crystal; system; theory; Si(central)–F(leaving) Wiberg index; IAO partial charge of the central Si [e]; IAO partial charge of the leaving fluorine atom [e]
intermediate in the aqueous cleavage of the Si-F bond of Si(OH)3-F by OH⁻; "6 further explicit waters, etchant at 1 mol/L, associative path; at this point: adduct"; ωB97M-V/SMD//B3LYP-D4; 0.48; 1.90; -0.67